Computed values

HSE06 predicts that aluminium tetraoxycarbide (Cmc2$_{1}$) has a calculated widest band gap in the vicinity of the Fermi level of 5.183 eV and a calculated energy separation between the highest filled and lowest empty states of 5.183 eV.
SG4 predicts that a neutral vanadium antisite on the palladium site in Pd$_{2}$Pt$_{4}$V (C2/m) (28-atom supercell, referenced to the pure elements) (remark: doubtful: it includes the strain energy of another functional's geometry) has an energy of formation of -0.8 eV.
PBEsol predicts that a (110)-oriented surface of CrTi$_{2}$Zn (P4/mmm) (8.7 Å thick film) has a D(E) averaged from about 0.2 eV below to about 0.2 eV above E$_{F}$ of 1.302 states/eV per atom.
HSE06 predicts that TiMo2NbSe8 (Pmm2) has a D(E) averaged from about 0.4 eV below to about 0.4 eV above E$_{F}$ of 0.345 states/eV per atom.